First-principles data

According to DFT-PBEsol, layered hexagonal AlN co-doped with 16.7 cat% Mg and 16.7 cat% Si, held flat (0% biaxial strain relative to the wurtzite phase's (0001) plane, one Al32Mg8Si8N48 SQS cell) (remark: not checked against measurements) has an energy difference from the wurtzite film, E − E_film(wurtzite) of 395.4 meV per formula unit.